{"compound": "ordered CdS0.5Te0.5", "space_group": "P3m1", "method": "HSE06+D3(BJ)", "calculated bandgap [eV]": 0.90}
{"compound": "Ga3SbS4", "space_group": "I4/mmm", "system": "-4.5% biaxial strain in the (001) plane", "method": "r²SCAN", "remark": "doubtful", "density of states within about 0.2 eV of the Fermi energy [states/eV per atom]": 0.305}
{"compound": "Ru2NiAgAl4", "space_group": "R-3m", "method": "PBE", "density of states within about 0.2 eV of the Fermi energy [states/eV per atom]": 0.519}
{"compound": "Se3Cl2", "space_group": "P21/c", "system": "+2.4% uniaxial strain along [100], other dimensions held", "method": "PBEsol+D3(BJ)", "calculated bandgap [eV]": 1.55}
{"compound": "TaRuCoAl", "space_group": "P4mm", "method": "PET-OMat-S (machine-learned potential)", "VRH shear modulus G [GPa]": 83.01, "VRH Young's modulus [GPa]": 218.7, "C11 [GPa]": 286.1, "C12 [GPa]": 164.8, "C13 [GPa]": 148.4, "C33 [GPa]": 301.4}
{"compound": "ZrNbN2", "space_group": "P4/mmm", "method": "PBE", "density [g cm⁻³]": 7.696, "average nearest-neighbour interatomic distance [Å]": 2.251, "cell parameter a [Å]": 3.184, "unit-cell parameter c [Å]": 4.515, "mean distance d_avg of the 6 nearest atoms from the Nb site [Å]": 2.253}
{"compound": "PbCaTi2O6", "space_group": "P4/mmm", "method": "LDA", "calculated minimum direct band gap [eV]": 1.930}
{"compound": "Ti3MoN2", "space_group": "Pc", "method": "r²SCAN", "density of states within about 0.4 eV of the Fermi energy [states/eV per atom]": 0.536}